Simulation summary

| formula | case | method | remark | Bader atomic charge Q of the attacked silicon centre [e] | Bader effective charge of the departing H atom [e] |
|---|---|---|---|---|---|
| amorphous SiCN:H dielectric whose H atomic fraction is 39% (represented by Si36N22C28H54) | reaction Si-H + CH3OH → Si-OCH3 + H2 of one molecule with one Si-H bond, at one 1.5 Å bond picked as typical, with the attacked Si bonded to 1 H, 1 N and 2 C, and the leaving H to 1 Si, before the molecule comes | r²SCAN+rVV10 | the glass is a bond-switching model | 2.77 | -0.67 |